We ran r2SCAN+D3(BJ) on monoclinic ordered YInSe1.5S1.5 (Cm) and found that its V/N is 27.0 A^3/atom. When tetragonal HfTe4 (P4/mcc) is calculated with PET-OMAD-S (machine-learned potential), the V/N is 30.7 A^3/atom. When ferroelectric LiNbO3 (+1% biaxial strain in the (11-20) plane, other dimensions held) is calculated with HSE06 hybrid DFT, the computed Eg (direct) is 5.114 eV, the E_strain is 1.841 meV per atom and the ⟨σ∥⟩ (tension positive) is 2.735 GPa. In the lab, unstrained LiNbO3 (R3c) shows a smallest direct gap of 3.8 eV (single crystal, optical absorption). When orthorhombic Ga3SbN2 (Cmc2_1) is calculated with r2SCAN meta-GGA, the mean κ_lat (T = 300 K) is 19.45 W m⁻¹ K⁻¹ and the average lattice thermal conductivity of the isotopically pure crystal at room temperature is 20.07 W m⁻¹ K⁻¹.